First-principles data

Within HSE, CrCuBaSe₃ (P2₁/m, #11) is found to have a high-frequency dielectric constant ε∞ of 8.06, a RI of 2.84, an optical birefringence of 0.419, a sub-bandgap reflectance of 0.229 and an electronic polarisability of 23.5 Å³ per formula unit.

CaBiO3 (R3) was studied in r²SCAN, where its high-frequency dielectric constant ε∞ equals 6.03, its lattice contribution to the permittivity ε_latt equals 14.6, its RI equals 2.46, its optical birefringence equals 0.020, its sub-bandgap reflectance equals 0.177 and its electronic polarisability equals 11.2 Å³ per formula unit.